DFT results

α-quartz SiO2(0001) with 9.7 F per nm², etch step (*O)2SiF2 + ClF3(g) → (*O)SiF3 + *OClF2 (ClF3 breaking the Si-O back bond), 1.44 nm² cell / HSE06-D3(BJ)//r2SCAN+rVV10 (remark: not checked against measurements) / initial-state adsorption energy E_ads (negative values indicate binding) -0.21 eV